Computed values

Task: estimate the r2SCAN + harmonic transition-state theory result for Br_i diffusion in ruthenium (space group P63/mmc) (in the (001) plane, along the fastest axis) (remark: not checked against measurements; the small cell strains the interstitial, raising its energy; the small cell strains the saddle, raising its energy; most of the impurity would be trapped at vacancies, so a measured diffusivity would be lower).
Answer: log10 of the diffusivity in m²/s (100 °C) -15.2, log10 of the diffusivity in m²/s (400 °C) -11.3, log10 of the diffusivity in m²/s (800 °C) -9.5, activation energy of diffusion (Arrhenius slope at 400 °C) 0.64 eV and log10 of the diffusion prefactor D0 in m²/s (400 °C) -6.5

Task: estimate the RPBE + harmonic transition-state theory on rescaled r2SCAN geometries and vibrations result for F_i diffusion in titanium disilicide (space group Fddd) (shortest axis a, longest axis c, along the direction of highest diffusivity, [100]) (remark: not checked against measurements; most of the impurity would be trapped at vacancies, so a measured diffusivity would be lower).
Answer: log10 of the diffusivity in m²/s (100 °C) -10.5, log10 of the diffusivity in m²/s (400 °C) -9.0, log10 of the diffusivity in m²/s (800 °C) -8.1, activation energy of diffusion (Arrhenius slope at 400 °C) 0.25 eV and log10 of the diffusion prefactor D0 in m²/s (400 °C) -7.1